DFT results

Formula	Space group	System	Method	Remark	Result
Ru(acac)3(ad) → Ru(acac)2(ad) + acac(ad) at the ruthenium (0001) surface	-	acac: acetylacetonate	harmonic transition-state theory on rev-vdW-DF2	this method missed its lab check on barriers; an adsorbed state has a lower form, perhaps behind a barrier; DFT didn't follow the whole path	log10(k<sub>1</sub>/s⁻¹), forward step, T = 200 °C 9.4; log10(k<sub>1</sub>/s⁻¹), forward step, T = 300 °C 9.9; log10(k<sub>1</sub>/s⁻¹), forward step, T = 400 °C 10.3
SiO<sub>2</sub> (amorphous, 4.1 surface OH per nm²)	-	O atom (in C7H9O2Si; bonded to C and Si) of the adsorbed product of the step O-SiPh(OMe)2* + H2O → O-SiPh(OH)(OMe)* + MeOH (earlier: SiPh(OMe)3 binds at O-H and loses OMe as MeOH), coverage 0.69 per nm²	r²SCAN on r²SCAN+rVV10 geometries	one small patch, and a learned potential made the glass; the surface is metastable, as it has a lower form; the product may have lower forms	atoms-in-molecules (AIM) charge on O in the ground state -1.40 e; Bader charge on core-ionised O, counting the hole's positive charge -0.78 e; screening electrons gained by the adsorbate with the core hole (Bader count, which overstates charge transfer) 0.08
Zr(NMe2)4 adsorbed on amorphous Al2O3 with 7.2 F per nm²	-	coverage 0.45 per nm², intact	ωB97M-V//r²SCAN+rVV10	not checked against measurements; one small patch, and a learned potential made the glass; the surface is metastable, as it has a lower form; a bond of the surface opens	E<sub>ads</sub> (negative for stable adsorption) -3.21 eV
gas-phase reaction MoOF4 + Si(OH)(CH3)(OSiH3)2 → Mo(OSi(CH3)(OSiH3)2)(OH)F4	-	second reactant: a molecular model of a silanol beside a methyl; surface modeled: a low-k organosilicate	transition-state theory with Eckart tunneling on ωB97M-V//ωB97X-D3(BJ)	not checked against measurements	log10 of the per-collision reaction probability at 100 °C in the high-pressure limit -18.4; log10 of the per-collision reaction probability at 200 °C in the high-pressure limit -16.1; log10 of the per-collision reaction probability at 300 °C in the high-pressure limit -14.6; log10 of the per-collision reaction probability at 400 °C in the high-pressure limit -13.5
monolayer α-In<sub>2</sub>Se<sub>3</sub> (tetrahedral side down) sliding over monolayer α-In<sub>2</sub>Se<sub>3</sub> (tetrahedral side up) from the AcBbA BcCaB to the AcBbA CaAbC configuration	-	at -4% biaxial strain, sites lettered from the bottom, anions in capitals	DFT-LDA	not checked against measurements; a layer's own planes slip at some shifts, so it may keep its form only by symmetry; the LDA lacks long-range dispersion	interlayer BE 9.72 meV/Å^2
fcc Ca	Fm-3m	-	TASK	not checked against measurements	G/A (ballistic) across (001) 0.465 ×10¹⁵ S/m²; G/A (ballistic) across (110) 0.451 ×10¹⁵ S/m²; G/A (ballistic) across (111) 0.449 ×10¹⁵ S/m²; ⟨G/A⟩ in the ballistic limit, averaged over all plane normals 0.454 ×10¹⁵ S/m²
He + Hg system (two neutral atoms in free space)	-	lowest electronic state found, relative to the separate atoms	scalar-relativistic r²SCAN	not checked against measurements	interaction potential at an internuclear distance of 0.35 Å 736.1 eV; interaction potential at an internuclear distance of 0.4 Å 521.0 eV; interaction potential at an internuclear distance of 0.45 Å 376.1 eV; interaction potential at an internuclear distance of 0.5 Å 276.6 eV; interaction potential at an internuclear distance of 0.6 Å 157.6 eV; interaction potential at an internuclear distance of 0.7 Å 95.24 eV
CsCl-type NiAl(110) / H (6.9 atoms/nm²) / CsCl-type NiAl(110) stack	-	listed from the bottom up, close-packed rows parallel	LAK + Landauer transport	the same calculation in r2SCAN missed its lab check on sharp joins of pure metals; an idealized interface; a lower structure may exist	resistance-area product 0.423 fΩ m²; mean electron reflection probability 30.2 %; specific Landauer conductance (per unit area) 0.7149 ×10¹⁵ S/m²
hydroxylated β-Ga<sub>2</sub>O<sub>3</sub>(010) (terminal OH: 5.8 nm⁻², bridging OH: 5.8 nm⁻²) after 8.7 OH → F substitutions per nm²	-	reaction OH(surface) + HF(g) → F(surface) + H2O(g), 1.37 nm² cell	HSE06//r²SCAN+rVV10	not checked against measurements; a rebuilt layer, which a real surface needn't reach	avg. reaction energy, zero to current coverage -0.28 eV; mean differential reaction energy over the coverage step from 5.8 per nm² to this coverage -0.19 eV
SiO<sub>2</sub> on (110)-oriented Si<sub>0.75</sub>Ge<sub>0.25</sub> strained to match the silicon lattice	-	O vacancy (charge 0; 5.5 Å into the amorphous SiO2 from the interface; nearest its centre are Si at 1.3 Å, Si at 1.4 Å and O at 2.4 Å) in a stack	PBEsol on HSE06 geometries	atoms' shifts narrowly missed their lab check; one small model of the interface	initial-state O 1s binding energy shift due to the defect, for a single atom 4.0 Å from the defect centre 0.01 eV
4H-carborundum	-	W<sub>Si</sub>, 4H polytype, quasi-cubic (k) Si site, neutral, 2 unpaired electrons, averaged over directions	r²SCAN + T-matrix and Boltzmann transport	this method missed its lab check; leaves out scattering by the defect's spin or reorientation	lattice thermal conductivity at 300 K for a defect concentration of 1 × 10¹⁷ cm⁻³ 422 W/mK; k<sub>L</sub> (300 K, defect conc. 1e18 cm⁻³) 387 W/mK; lattice thermal conductivity at 300 K for a defect concentration of 1 × 10¹⁹ cm⁻³ 291 W/mK; κ<sub>ph</sub> (T = 300 K, N<sub>def</sub> = 1 × 10²⁰ cm⁻³) 136 W/mK
Al/Rh-terminated RhAl(110) with one outermost Al atom replaced by Sb	-	-	rev-vdW-DF2	-	vertical position of Sb above the clean surface's outermost atoms 0.55 Å; Δr(Sb) relative to the lattice site 0.55 Å; nearest-neighbor Sb–Rh distance 2.69 Å; nearest-neighbor Sb–Al distance 3.07 Å; QTAIM charge of Sb 0.26 e; maximum host-atom displacement Δr<sub>max</sub> 0.06 Å